DFT results

Within r²SCAN, Heusler ScPd2Sn (Fm-3m) is found to have an imaginary part of the interband dielectric function at 0.5 eV of 37, an imaginary part of the interband dielectric function at 0.75 eV of 29, an imaginary part of the interband dielectric function at 1 eV of 19, an imaginary part of the interband dielectric function at 1.25 eV of 10, an imaginary part of the interband dielectric function at 1.5 eV of 27 and an imaginary part of the interband dielectric function at 2 eV of 11. Co2Ga2Sr (I4/mmm) was studied in r²SCAN, where its imaginary part of the interband dielectric function at 3 eV equals 9.0 and its imaginary part of the interband dielectric function at 5 eV equals 5.6. Within r²SCAN, Cr2GaW (P4/mmm) is found to have an imaginary part of the interband dielectric function at 3 eV of 22 and an imaginary part of the interband dielectric function at 5 eV of 15. Within r²SCAN, AlHfNiRu (F-43m) is found to have an imaginary part of the interband dielectric function at 0.5 eV of 33, an imaginary part of the interband dielectric function at 0.75 eV of 39, an imaginary part of the interband dielectric function at 1 eV of 20, an imaginary part of the interband dielectric function at 1.25 eV of 18, an imaginary part of the interband dielectric function at 1.5 eV of 18 and an imaginary part of the interband dielectric function at 2 eV of 14. Within r²SCAN, WRh3Ir2 (Pmmn) is found to have an imaginary part of the interband dielectric function at 0.5 eV of 183, an imaginary part of the interband dielectric function at 0.75 eV of 109, an imaginary part of the interband dielectric function at 1 eV of 72, an imaginary part of the interband dielectric function at 1.25 eV of 56, an imaginary part of the interband dielectric function at 1.5 eV of 47 and an imaginary part of the interband dielectric function at 2 eV of 40. Within r²SCAN, Sc10C3Bi4 (I4/mmm) is found to have an imaginary part of the interband dielectric function at 3 eV of 12 and an imaginary part of the interband dielectric function at 5 eV of 9.9. Within r²SCAN, TiPd5Pt6 (Immm) is found to have an imaginary part of the interband dielectric function at 0.5 eV of 152, an imaginary part of the interband dielectric function at 0.75 eV of 95, an imaginary part of the interband dielectric function at 1 eV of 64, an imaginary part of the interband dielectric function at 1.25 eV of 48, an imaginary part of the interband dielectric function at 1.5 eV of 40 and an imaginary part of the interband dielectric function at 2 eV of 29. Within r²SCAN, AgCoInLa2 (P4/mmm) is found to have an imaginary part of the interband dielectric function at 0.5 eV of 92, an imaginary part of the interband dielectric function at 0.75 eV of 61, an imaginary part of the interband dielectric function at 1 eV of 31, an imaginary part of the interband dielectric function at 1.25 eV of 21, an imaginary part of the interband dielectric function at 1.5 eV of 16 and an imaginary part of the interband dielectric function at 2 eV of 13.